{"compound": "reaction Al(N(CH3)2)3* + CuI* → Al(N(CH3)2)3I* + Cu* on Al/Cu-terminated θ-CuAl2(101)", "method": "rev-vdW-DF2", "remark": "this method missed its lab check; the path may rise further; only an estimate, as no saddle converged", "E_a relative to separately adsorbed reactants [eV]": 1.20}
{"compound": "the reaction Zr(CH3)I3* + H* → ZrI3* + CH4* on Al-terminated D023-ZrAl3(110)", "method": "rev-vdW-DF2", "remark": "this method missed its lab check", "E_a relative to separately adsorbed reactants [eV]": 0.90}
{"compound": "reaction MoCp(CO)2(NO)* + O* → Mo(CO)2(NO)* + cyclo[CH(O)CHCHCHCH]* on Mo(321) precovered with 10.8 O per nm²", "system": "1.67 nm² cell", "method": "optB88-vdW//rev-vdW-DF2", "remark": "the same calculation in rev-vdW-DF2 missed its lab check on clean surfaces' barriers; the surface itself rearranges; the layer rearranges into a higher form than its reference, and a lower one may exist; only an estimate, as no saddle converged", "E_a relative to separately adsorbed reactants [eV]": 5.49}
{"compound": "*ScCl3 + *H → *ScCl2 + *HCl on ScSi(010) (Sc/Si-terminated, cell axes c < a < b)", "method": "rev-vdW-DF2", "remark": "this method missed its lab check; freeing the products takes more than this barrier; the path's real top is probably higher; only an estimate, as no saddle converged; a reactant or product has no intact minimum", "E_a relative to separately adsorbed reactants [eV]": 3.13}
{"compound": "reaction HF* + O* → OH* + F* on Al/Cu-terminated η2-CuAl(001) (axes b < c < a)", "method": "optB88-vdW//rev-vdW-DF2", "remark": "the same calculation in rev-vdW-DF2 missed its lab check", "E_a relative to separately adsorbed reactants [eV]": 0.06}
{"compound": "the reaction HfF4* + SiI3* → HfF3* + SiFI3* on Si-terminated HfSi(210) (axes b < c < a)", "method": "r2SCAN+rVV10//rev-vdW-DF2", "remark": "the same calculation in rev-vdW-DF2 missed its lab check; an adsorbate has partly split; close to its periodic image, so may depend on the cell's size; a much lower path may exist; only an estimate, as no saddle converged; further bonds break past the saddle", "E_a relative to separately adsorbed reactants [eV]": 2.53}
{"compound": "reaction IrF6* + Al* → IrF5* + AlF* on Al/Ir-terminated IrAl(110) precovered with 3.9 Al per nm²", "system": "1.02 nm² cell", "method": "RPBE//rev-vdW-DF2", "remark": "an adsorbed state may be short-lived; it may split as it lands; the saddle is mainly another motion than the bond's breaking; further bonds break past the saddle", "E_a relative to separately adsorbed reactants [eV]": 0.36}
{"compound": "NH2* + O* → NH* + OH* step on C54-structured TiSi2(131) with Si/Ti termination, Miller indices referred to axes a < b < c", "method": "rev-vdW-DF2", "remark": "this method missed its lab check; a much lower path may exist", "E_a relative to separately adsorbed reactants [eV]": 1.44}
{"compound": "elementary step Ru(CH3)Cl3* + H* → RuCl3* + CH4* on Al/Ru-terminated RuAl(110)", "method": "rev-vdW-DF2", "remark": "this method missed its lab check; the saddle is only one stage's, and another may be higher; DFT didn't follow the whole path", "E_a relative to separately adsorbed reactants [eV]": 0.93}
{"compound": "reaction HfCp(NH)Cl2* + H* → HfCp(NH)Cl* + HCl* on Hf/N-terminated HfN(100)", "method": "r2SCAN+rVV10//rev-vdW-DF2", "remark": "the same calculation in rev-vdW-DF2 missed its lab check; the surface itself rearranges; freeing the products takes more than this barrier; only an estimate, as no saddle converged; a reactant or product has no intact minimum", "E_a relative to separately adsorbed reactants [eV]": 2.19}
{"compound": "the reaction cyclo[CCCH2CHCHCHCHCH]* + O* → cyclo[CCCH2CHCCHCHCH]* + OH* on Rh(100)", "method": "optB88-vdW//rev-vdW-DF2", "remark": "the same calculation in rev-vdW-DF2 missed its lab check", "E_a relative to separately adsorbed reactants [eV]": 1.43}
{"compound": "HCOOH* + F* -> HCOO* + HF* on Ir (100)", "method": "r2SCAN+rVV10//rev-vdW-DF2", "remark": "the same calculation in rev-vdW-DF2 missed its lab check; a lower minimum lies just before the saddle; the top lies below the separated reactants or products", "E_a relative to separately adsorbed reactants [eV]": -0.09}
{"compound": "elementary step H2* + Cl* → HCl* + H* on Ni2Al3(10-11) with Al termination", "method": "RPBE//rev-vdW-DF2", "E_a relative to separately adsorbed reactants [eV]": 1.42}
{"compound": "reaction Ru(CH2CHCHCH2)(PhEt)* + O* → Ru(CH2CHCHCH)(PhEt)* + OH* on Ru(10-15) precovered with 5.9 O per nm²", "system": "1.69 nm² cell, PhEt: ethylbenzene", "method": "rev-vdW-DF2", "remark": "this method missed its lab check on clean surfaces' barriers; the layer rearranges into a higher form than its reference, and a lower one may exist; the search may have missed a lower arrangement of the layer", "E_a relative to separately adsorbed reactants [eV]": 1.16}
{"compound": "reaction dmap* + HI* → Hdmap* + I* on Cu(111)", "system": "Hdmap: 1-dimethylamino-2-propanol, dmap: 1-dimethylamino-2-propoxide", "method": "rev-vdW-DF2", "remark": "this method missed its lab check; a lower path, on which other bonds change too, may exist", "E_a relative to separately adsorbed reactants [eV]": 0.41}
{"compound": "the reaction Si3H8* + Cl* → SiH3SiH2SiH2* + HCl* on Si-terminated NiSi2(111) precovered with 8.7 Cl per nm²", "system": "1.15 nm² cell", "method": "optB88-vdW//rev-vdW-DF2", "remark": "the same calculation in rev-vdW-DF2 missed its lab check on clean surfaces' barriers; the surface itself rearranges; the layer rearranges into a higher form than its reference, and a lower one may exist; the barrier may be too high, as the path starts above the reactants' lowest state; only an estimate, as no saddle converged", "E_a relative to separately adsorbed reactants [eV]": 2.60, "reverse reaction barrier with respect to separately adsorbed products [eV]": 1.87}
{"compound": "c-[CCHCH2CHCCHCH2CH]* + O* → c-[CCCH2CHCCHCH2CH]* + OH* on Pt(111)", "method": "rev-vdW-DF2", "remark": "this method missed its lab check", "E_a relative to separately adsorbed reactants [eV]": 1.49}
{"compound": "the reaction Ni(tmeda)Cl2* + Al(CH3)2* → Ni(tmeda)Cl* + Al(CH3)2Cl* on Al-terminated NiAl(100)", "system": "tmeda: tetramethylethylenediamine", "method": "r2SCAN+rVV10//rev-vdW-DF2", "remark": "the same calculation in rev-vdW-DF2 missed its lab check; the barrier may be far too high, as the path may not begin at the reactant's lowest pose; only an estimate, as no saddle converged", "E_a relative to separately adsorbed reactants [eV]": 1.05}
{"compound": "step MoOCl4* + SiI3* → MoOCl3* + SiClI3* on the Si-terminated (10-11) facet of hexagonal MoSi2", "method": "optB88-vdW//rev-vdW-DF2", "remark": "the same calculation in rev-vdW-DF2 missed its lab check; the surface itself rearranges; an adsorbate has partly split; the path may rise further; only an estimate, as no saddle converged; further bonds break past the saddle", "E_a relative to separately adsorbed reactants [eV]": 1.67}